Calculated properties

[r2SCAN+rVV10] a shorted capacitor of wurtzite GaN (0001) between Au(111) electrodes, 8 cation planes thick, fcc Au strained to fit the film, abrupt single-domain model, at the interface that the polarization points away from (remark: not checked against measurements): areal density of N(film)–Au(electrode) contacts = 11.4 per nm², minimum distance between N in the film and Au in the electrode = 2.17 Å, average contact length d_avg from nitrogen in the film to gold in the electrode = 2.27 Å, areal density of Ga(film)–Au(electrode) contacts = 11.4 per nm², minimum distance between Ga in the film and Au in the electrode = 2.96 Å, average contact length d_avg from gallium in the film to gold in the electrode = 2.98 Å